First-principles data

Calculations on an O atom (bonded to 1 Ga and 3 Zn; 2.64 Å from the defect) at an O vacancy (charge +2; the missing O was bonded to 4 Zn; nearest metals Zn at 2.1 Å, Zn at 2.4 Å, Zn at 2.5 Å, Zn at 2.5 Å and Zn at 3.0 Å) in gallium zinc oxide (amorphous, 1 Ga per 5 Zn) with HSE06 on r²SCAN geometries (remark: such values missed their lab check; a learned potential made the glass) yield a C_Q (e²qQ/h) of ¹⁷O of -0.72 MHz.

With LAK on r²SCAN geometries, we obtain for an O atom (bonded to 2 In and 2 Zn; 3.96 Å from the defect) at an O vacancy (charge +2; the missing O was bonded to 3 In and 1 Zn; nearest metals In at 2.3 Å, Zn at 2.4 Å, In at 2.7 Å, In at 2.8 Å and In at 3.0 Å) in indium zinc oxide (amorphous, 2 In per 1 Zn) (remark: such values missed their lab check; a learned potential made the glass; includes a lasting rearrangement of the glass) a C_Q (e²qQ/h) of ¹⁷O of -3.72 MHz.

Calculations on an O atom (bonded to 2 Ga and 1 Zn at 1.82 to 1.94 Å) (the higher in coupling of 2 such) in gallium zinc oxide (amorphous, 1 Ga per 1 Zn) (defect-free, quenched sample 7) with r²SCAN with semicore states (remark: such values missed their lab check; a learned potential made the glass) yield a C_Q (e²qQ/h) of ¹⁷O of 5.79 MHz.

Calculations on an O atom (bonded to 4 In; 3.53 Å from the defect) at interstitial H (charge -1; as H on metal; nearest metals In at 1.9 Å, In at 2.0 Å, In at 2.9 Å, In at 3.1 Å and In at 3.3 Å) in indium zinc oxide (amorphous, 5 In per 1 Zn) with HSE06 on r²SCAN geometries (remark: such values missed their lab check; a learned potential made the glass; usually not the lowest form at this charge; includes a lasting rearrangement of the glass) yield a C_Q (e²qQ/h) of ¹⁷O of -2.47 MHz.